r2SCAN gives Ba2ThS6 (P42/nmc) a volumetric mass density of 4.71 g cm⁻³, an energy relative to the most stable decomposition products of -9 meV atom⁻¹ and a cohesive energy E_c of 5.01 eV/atom.
r2SCAN gives K2MgHfO4 (P2/m) a volumetric mass density of 5.29 g cm⁻³, an energy relative to the most stable decomposition products of 40 meV atom⁻¹ and a cohesive energy E_c of 5.39 eV/atom.
r²SCAN+rVV10 gives MnNi4 (I4/m, tetragonal) a volumetric mass density of 8.76 g cm⁻³, an energy relative to the most stable decomposition products of 55 meV atom⁻¹, a cohesive energy E_c of 4.73 eV/atom and a DOS at E_F of 0.73 per eV per atom.
r²SCAN+rVV10 predicts that marcasite-type As2Os has a volumetric mass density of 11.12 g cm⁻³, an energy relative to the most stable decomposition products of -194 meV atom⁻¹ and a cohesive energy E_c of 5.16 eV/atom. When it is measured, the density is 11.191 g/cm³ (loellingite).